First-principles data

With rMS-RPBEl, we obtain for Ag4SnSb (P4/mmm) a cell volume per atom of 20.0 Å³/atom.
With DFT-PBEsol, we obtain for cubic ZnPdRhAl (No. 216) a K0 of 189 GPa.
With optB88-vdW+SOC, we obtain for Ti4WC4 (I4/m) a calculated band-gap energy of 0.00 eV.
With PET-MAD-S 1.6 (machine-learned potential), we obtain for trigonal BaLaKF6 (No. 143) (remark: doubtful) a K0 of 65 GPa.